Simulation summary

formula	system	functional	remark	result
the reaction Si2H6* → SiH3SiH2* + H* on Co/Si-terminated CoSi(100) precovered with 3.4 CO per nm²	1.17 nm² cell	RPBE//rev-vdW-DF2	not checked against measurements; it may split as it lands	reaction energy (each species adsorbed separately) -0.44 eV
the reaction Al(C2H5)(Cp)* → Al(C2H5)* + (Cp)* on Al/Sc-terminated Al3Sc(111)	-	RPBE//rev-vdW-DF2	this method puts whole depositions too far uphill	reaction energy (each species adsorbed separately) -0.96 eV
reaction Al(acac)I2* → Al(acac)I* + I* on Al-terminated NiAl(100)	acac: acetylacetonate	optB88-vdW//rev-vdW-DF2	this method puts whole depositions too far uphill	reaction energy (each species adsorbed separately) -0.51 eV
HCHO* dissociation to CH₂* and O* on the PhEt-covered Ru(0001) surface (1.3 PhEt/nm²)	1.59 nm² cell, PhEt: ethylbenzene	optB88-vdW//rev-vdW-DF2	not checked against measurements	reaction energy (each species adsorbed separately) -1.05 eV
splitting of surface-bound SiF₂I₂ into surface-bound SiFI₂ and one fluorine adatom on the molybdenum/silicon-terminated (110) face of tetragonal MoSi₂	-	rev-vdW-DF2	not checked against measurements	reaction energy (each species adsorbed separately) -0.37 eV
SiH₂I₂(ads) → SiH₂I(ads) + I(ads) on Si-terminated C54-TiSi₂(111), I-precovered at 5.9 nm⁻²	1.36 nm² cell	rev-vdW-DF2	not checked against measurements; the surface itself rearranges; the layer has a lower arrangement that the search missed	reaction energy (each species adsorbed separately) -0.04 eV
amorphous silicon nitride with excess silicon and 13 at.% incorporated H (SiN:H, simulated as Si₅₂N₅₆H₁₆)	reaction Si-H + HCl → Si-Cl + H2 of one molecule with one Si-H bond, mean over 3 typical bonds	PBE0-D3(BJ) on r2SCAN+rVV10 geometries	the same calculation in r2SCAN+rVV10 missed its lab check on reaction energies; the glass is a bond-switching model; many such bonds gave no path	reaction energy (from the free gas and the empty glass, with the by-product removed to the gas, negative if favourable) -0.48 eV
amorphous phase of ZnSnO₃	reaction Zn-O + NH3 → Zn-NH2 + H-O of one molecule with one Zn-O bond, at one 1.91 Å bond picked as typical, with the attacked Zn bonded to 4 O, and the leaving O to 2 Zn and 1 Sn at angles of 103° and 117° to the bond	rev-vdW-DF2 on r2SCAN+rVV10 geometries	the same calculation in r2SCAN+rVV10 missed its lab check on reaction energies; a learned potential made the glass; other bonds change too; the search is unsure in glasses with a metal; includes a lasting rearrangement of the glass	reaction energy (from the free gas and the empty glass, negative if favourable) 1.61 eV